r2SCAN gives Ti3C2N (Immm) a V/N of 9.9 Å³ per atom.
r2SCAN+rVV10 gives ikunolite (Bi4S3) (R-3m) an elastic shear modulus of 16 GPa and an elastic modulus (E) of 42 GPa.
r2SCAN+U predicts that a v_O^0 center in Cd2CoTeO6 (P2_1/c) (under oxygen-rich conditions) has an E_f of 3.17 eV.
r2SCAN predicts that Ti5GeSb2 (I4/mcm) has an elastic shear modulus of 71 GPa and an elastic modulus (E) of 180 GPa.
r2SCAN gives Ni2FeSbO6 (R3) a highest magnetic moment on any atom of 3.85 μ_B, a saturation magnetisation μ_0M_s of 0.00 T and an E(lowest non-FM order) − E(FM) of -47 meV per magnetic atom.
r2SCAN predicts that PtAg8 (I4/mmm) has a net magnetization of 0.00 μB per atom.
r2SCAN gives Mo3NiB3 (Cmcm) a density ρ of 8.77 g/cm^3, a signed distance to the hull of all other phases (positive above) of -3 meV/atom, an E_coh of 6.23 eV atom⁻¹ and an electronic density of states at the Fermi level N(EF) of 0.35 per eV per atom.
HSE06 predicts that Pb15Zr16GeO48 (Imm2) has a V/N of 14.5 Å³ per atom.